Calculated properties

Cd6S5Se (C222) / PET-OMat-S+D3(BJ) (machine-learned potential) (remark: without LO-TO splitting) / ω_max(Γ): 287 cm^-1
Mg2Cd3S3Se2 (R3m), -1.5% isotropic strain within the (0001) plane / r2SCAN meta-GGA (remark: without LO-TO splitting) / ω_max(Γ): 369 cm^-1
ordered Sc0.75Al0.25N (I4/mmm) / GGA-PBEsol (remark: without LO-TO splitting) / ω_max(Γ): 596 cm^-1
Mg3WAs3 (Cmcm) / r2SCAN meta-GGA (remark: without LO-TO splitting) / ω_max(Γ): 311 cm^-1
CsGeSbCl6 (P312) / PET-OMAD-S (machine-learned potential) (remark: without LO-TO splitting) / ω_max(Γ): 239 cm^-1
orthorhombic Ag3Sn, uniaxial strain ε = +0.75% along [010] / PET-MAD-S 1.6 (machine-learned potential) (remark: without LO-TO splitting) / ω_max(Γ): 151 cm^-1
SnPtS2Se2 (P3m1) / rVV10 (remark: without LO-TO splitting) / ω_max(Γ): 301 cm^-1
CsSrCO3F (P-6m2), +1.5% isotropic strain within the (11-20) plane / GGA-PBEsol (remark: without LO-TO splitting) / ω_max(Γ): 1435 cm^-1
BaPb3Ga4O10 (P1) / SevenNet-0 (machine-learned potential) (remark: without LO-TO splitting) / ω_max(Γ): 742 cm^-1
GaAl6P4As3 (R3m) / PET-OMat-S (machine-learned potential) (remark: without LO-TO splitting) / ω_max(Γ): 451 cm^-1
LiHfPtAl (F-43m) / PET-OMAD-S (machine-learned potential) (remark: without LO-TO splitting) / ω_max(Γ): 407 cm^-1
titanium orthosilicate (Pnc2) / r2SCAN meta-GGA (remark: without LO-TO splitting) / ω_max(Γ): 875 cm^-1
Lu10CuAu (I4/mmm), -1.2% uniaxial strain along [001] / r2SCAN meta-GGA (remark: without LO-TO splitting) / ω_max(Γ): 117 cm^-1
ordered Ta0.75Nb0.25Se2 (R-3m) / HSE06+D3(BJ) (remark: without LO-TO splitting) / ω_max(Γ): 310 cm^-1
CrNiO3 (R-3) / r2SCAN meta-GGA (remark: without LO-TO splitting) / ω_max(Γ): 650 cm^-1
Pb2ScNbO6 (P4/mmm) / GGA-PBEsol (remark: without LO-TO splitting) / ω_max(Γ): 744 cm^-1
Li3BiTe4 (Cmmm) / GGA-PBEsol (remark: without LO-TO splitting) / ω_max(Γ): 266 cm^-1
titanium monoarsenide (P-6m2), -3% isotropic strain within the (0001) plane / DFT-LDA (remark: without LO-TO splitting) / ω_max(Γ): 312 cm^-1
AgGaCl3Br (P1), uniaxial strain ε = +2% along [100] / HSE06 hybrid DFT (remark: without LO-TO splitting) / ω_max(Γ): 360 cm^-1
L21 NbFe2Al, +1% isotropic strain within the (110) plane / GGA-PBEsol (remark: without LO-TO splitting) / ω_max(Γ): 348 cm^-1
Mg4Al (I4/m) / r2SCAN meta-GGA (remark: without LO-TO splitting) / ω_max(Γ): 265 cm^-1
MoAs2 (Fd-3m) / rev-vdW-DF2 (remark: without LO-TO splitting) / ω_max(Γ): 325 cm^-1
BaHSI (P63mc) / GGA-PBEsol (remark: without LO-TO splitting) / ω_max(Γ): 2591 cm^-1
Hf2Mo (P4/mmm) / GGA-PBEsol (remark: without LO-TO splitting) / ω_max(Γ): 164 cm^-1
Sr3CuAg2As3 (R32), -1% isotropic strain within the (10-10) plane / PET-OMAD-S (machine-learned potential) (remark: without LO-TO splitting) / ω_max(Γ): 230 cm^-1
Ti2CuAl (Pmmm) / BEEF-vdW (remark: without LO-TO splitting) / ω_max(Γ): 336 cm^-1
Zn4Sn2TeSe5 (C2/m) / r2SCAN meta-GGA (remark: without LO-TO splitting) / ω_max(Γ): 175 cm^-1
Tl2SnPbSe3 (Cm) / GGA-PBEsol (remark: without LO-TO splitting) / ω_max(Γ): 168 cm^-1
SnSi3C2Ge2 (Pmm2) / SevenNet-0 (machine-learned potential) (remark: doubtful: it relaxed to a cell whose proportions differ from the given one's by over 8%; without LO-TO splitting) / ω_max(Γ): 773 cm^-1
RhPdZnAl (P4mm), under 6 GPa / GGA-PBEsol (remark: without LO-TO splitting) / ω_max(Γ): 348 cm^-1
tantalum(IV) oxide (P-3m1) / DFT-LDA (remark: without LO-TO splitting) / ω_max(Γ): 600 cm^-1
Rh3Sn (I4/mmm), -3% (100) biaxial strain, out-of-plane dimension fixed / SevenNet-l3i5 (machine-learned potential) (remark: without LO-TO splitting) / ω_max(Γ): 223 cm^-1